Computed values

Q: What does PBEsol give for Y2AuAg3 (space group P4mm)?
A: The average DOS within approximately ±0.2 eV of the Fermi level is 0.395 states/eV per atom.

Q: What does HISS give for the (110) surface of Pt4Pd5Zn (space group Pmmm) (9.0 Å film)?
A: The average DOS within approximately ±0.2 eV of the Fermi level is 0.706 states/eV per atom.

Q: What does PBEsol give for the (100) surface of VRuGa (space group I4mm) (10.5 Å film)?
A: The average DOS within approximately ±0.2 eV of the Fermi level is 0.721 states/eV per atom.

Task: estimate the PBEsol result for HfPtSi(010) (space group P2_1/m, #11) (d_slab = 7.8 Å).
Answer: average DOS within approximately ±0.2 eV of the Fermi level 0.616 states/eV per atom

Q: What does r2SCAN give for Hf3Si2(101) (space group P4/mbm, #127) (d_slab = 4.8 Å)?
A: The average DOS within approximately ±0.2 eV of the Fermi level is 0.805 states/eV per atom.

Task: estimate the LDA result for AgCu(001) (space group Cmmm, #65) (d_slab = 12.4 Å).
Answer: average DOS within approximately ±0.2 eV of the Fermi level 0.291 states/eV per atom

Q: What does r2SCAN give for a (001) slab of CoPt (around 7 angstroms thick, outermost platinum swapped out for rhodium) (remark: doubtful)?
A: The average DOS within approximately ±0.2 eV of the Fermi level is 1.011 states/eV per atom.

Task: estimate the HSE06 result for HgSnBi2 (space group R-3m, #166).
Answer: average DOS within approximately ±0.2 eV of the Fermi level 0.502 states/eV per atom and average band velocity magnitude at EF 11.25 10⁵ m/s